Simulation summary

formula, symmetry, functional, remark, highest phonon wavenumber at q = 0 (without LO–TO splitting) [1/cm]
MgMnV(PO₄)₂F₂, "P-1, No. 2", r2SCAN+U, without LO-TO splitting, 1077
LiIn(CN2)2, Pbcn, r2SCAN meta-GGA, without LO-TO splitting, 2259
SrLa₃Mn₃CrO₁₂, "R3, No. 146", r2SCAN+U, without LO-TO splitting, 727
SrCa₂F₆, "I4/mmm, No. 139", r2SCAN meta-GGA, without LO-TO splitting, 412